Simulation summary

Task: estimate the rVV10 result for InGa₇Se₆S₂ (space group P3m1) (-2% strain applied along the [112̄0] axis).
Answer: volume 25.1 Å³ per atom

Task: estimate the PBEsol result for TiSi4C5 (space group I-4).
Answer: volume 10.8 Å³ per atom